Simulation summary

We ran DFT-PBE on monoclinic MoTaV2O8 (Cm) (remark: doubtful: the cell and its end members may not have kept one structure) and found that its mixing energy relative to MoV3O8 and MoTa3O8 in the Cm structure is -39.55 meV atom⁻¹.